Simulation summary

DFT-PBE run on CuSn4 (space group Ccce), (110) surface, 8.5 Å film finished: workfunction = 4.02 eV
DFT-PBE run on Fe2Co5 (space group C2/m), (100) face, film 3.9 angstroms in thickness finished: surface energy σ = 2.67 J m⁻²
PET-OMat-S (machine-learned potential) run on HfTiGe2Si2 (space group C2) finished: shear modulus (VRH average) = 84.47 GPa, E_Hill = 205.7 GPa
vdW-DF-cx run on Ti2GaAl (space group Pmmm), (110) surface, 4.6 Å film (remark: doubtful: it includes the strain energy of another functional's geometry) finished: surface energy σ = 2.05 J m⁻²
DFT-PBEsol run on ordered Cd0.25Zn0.75O (space group Amm2) (remark: doubtful: the gap is so narrow that the bands may be inverted) finished: electron effective mass = 0.09 m_e
DFT-PBE run on ZrS, (110) film, about 8 Å thick, with O for the outermost S finished: mean NN distance = 2.154 Å, vertical height h between the lowest and highest atoms = 4.844 Å, separation between a replacement atom and the closest atom in the rest of the thin film = 2.021 Å
WC run on Hf2RuNi (space group P4/mmm), (110) face, film 6.7 angstroms in thickness finished: workfunction = 3.83 eV
DFT (LDA) run on gallium sesquioxide, (100) thin film, ~12 Å thick finished: electron affinity χ = 5.40 eV
revPBE run on TiNbSiGe (space group Cm), (010) face, film 7.2 angstroms in thickness (remark: doubtful: it includes the strain energy of another functional's geometry) finished: surface energy σ = 1.53 J m⁻²
DFT-PBE run on MnP-type NiSi (space group Pnma) (remark: doubtful: it includes the strain energy of another functional's geometry) finished: formation energy from the elements = -0.48 eV atom⁻¹ [observed: formation enthalpy = -85.772 kJ/mol]
hybrid DFT (HSE06) run on BiSb3Se4Te2, sheet finished: valence band maximum below the vacuum level = 6.00 eV
PET-OMAD-S (machine-learned potential) run on AuCuSnBi (space group P3m1) finished: elastic constant C44 = 28.67 GPa, Poisson's ratio (Voigt–Reuss–Hill average) = 0.364, polycrystalline longitudinal elastic wave velocity v_l = 3.144 km s⁻¹, aggregate shear-wave velocity V_S = 1.455 km s⁻¹, Debye temperature Θ_D from the average sound velocity = 175.1 K
DFT (LDA) run on NiRh2Te4 (space group Cm) finished: N(E) within ~0.4 eV of E_F = 0.619 states/eV per atom
DFT (r2SCAN) run on dicopper sulfide, (001) thin film, ca. 8 Å thick, outermost copper exchanged for silver finished: valence band maximum below the vacuum level = 3.88 eV
DFT-PBE run on RuIrGe2 (space group Pmn2_1), (010) face, film 5.9 angstroms in thickness (remark: doubtful: it includes the strain energy of another functional's geometry) finished: surface energy σ = 2.10 J m⁻²
PBE+D4 run on LiBaF3 (space group Pm-3m), Zn substituting for Li, 1 in 8 finished: substitution energy = 5.66 eV
DFT-PBEsol run on CaZn2AsSb (space group P3m1), (11-20) face, film 4.3 angstroms in thickness finished: valence band maximum below the vacuum level = 4.63 eV
hybrid DFT (HSE06) run on In3PAs2 (space group Imm2), (100) face, film 8.5 angstroms in thickness finished: electron affinity χ = 3.70 eV
vdW-DF2 run on molybdenum, (111) thin film, ca. 8 Å thick, outermost molybdenum exchanged for tungsten finished: workfunction = 3.94 eV
HSE06@PBE run on CdI2-type magnesium dibromide, 2D sheet, layer number N = 1 finished: electron affinity χ = 2.09 eV
DFT-PBE run on cubic yttrium sesquioxide, V_Y (q = 0) defect (site 1 of 2), 40-atom supercell finished: average outward displacement of the defect's nearest neighbors = 0.246 Å, displacement d_max of the most displaced host atom = 0.303 Å
SevenNet-0 (machine-learned potential) run on ordered Ge0.25Si0.75 (space group R3m), V_Si (q = 0) defect (next to 3 Ge and 1 Si), 28-atom simulation cell, Si-rich chemical potentials finished: energy of formation = 1.49 eV
DFT (LDA) run on IrAgTe4 (space group P2_1/c), (010) face, film 6.6 angstroms in thickness finished: electron affinity χ = 4.61 eV
revPBE run on TaNb3 (space group Fm-3m), neutral H interstitial, 32-atom cell, Ta-rich (remark: doubtful: it includes the strain energy of another functional's geometry) finished: energy of formation = -0.35 eV
DFT-PBE run on TlGaSeTe, As_Te defect in a sheet, 25% As doping (remark: doubtful) finished: workfunction = 4.90 eV
DFT-PBEsol run on BaMg14Ga (space group Amm2), Ag_Mg defect (site 1 of 7), 1 in every 28 substituted finished: N(E) within ~0.4 eV of E_F = 0.439 states/eV per atom
DFT-PBEsol run on Hf2Ti3CN4 (space group R-3m), substitutional vanadium on the titanium site (site 2 of 2), 1 in every 12 substituted finished: N(E) within ~0.4 eV of E_F = 0.365 states/eV per atom
DFT (r2SCAN) run on ordered ZnTe0.25Se0.75 (space group P-43m), P_Te defect, 1 in every 4 substituted finished: length of lattice vector a = 5.732 Å, average bond length at the dopant site (4 nearest neighbors) = 2.296 Å, per-atom volume change ΔV/V_0 = -2.450 %
TPSS run on Co2PtNi (space group Pmmm), Zn_Pt defect, 25% Zn doping finished: N(E) within ~0.4 eV of E_F = 1.079 states/eV per atom, spin polarization P close to the Fermi level = -67.06 %, cell spin magnetic moment = 17.11 Bohr magnetons, largest single-site spin moment (m_max) = 1.707 Bohr magnetons
DFT-PBE run on Au2SnTe3 (space group Imm2), (100) face, film 4.6 angstroms in thickness (remark: doubtful: it includes the strain energy of another functional's geometry) finished: surface energy σ = 0.16 J m⁻²
MACE-MPA-0 (machine-learned potential) run on NiAgCu2 (space group P4mm), (110) face, film 7.6 angstroms in thickness finished: surface energy σ = 1.23 J m⁻²
DFT-PBEsol run on Ir2PtPdSi4 (space group Pm), neutral Pt-on-Pd antisite, 32-atom cell, from the pure elements finished: energy of formation = -0.31 eV